compound; case; method; remark; ¹⁷O C_Q [MHz]; asymmetry parameter η of the electric field gradient tensor
non-crystalline InGaZnO4 formed by cooling at 270 kelvin per picosecond; "O atom (neighbours Ga at 1.93 Å (which has 4 O), Ga at 2.00 Å (6 O), In at 2.23 Å (5 O), In at 2.55 Å (5 O); 2.48 Å from the defect) at an O vacancy (charge 0; the missing O was bonded to 1 In, 1 Ga and 2 Zn; nearest metals Zn at 1.8 Å, Ga at 1.9 Å, In at 2.0 Å, Zn at 2.5 Å and Zn at 3.7 Å)"; DFT (r2SCAN); "such values missed their lab check; a learned potential made the glass; the sign means little, as η is near 1"; 3.73; 0.97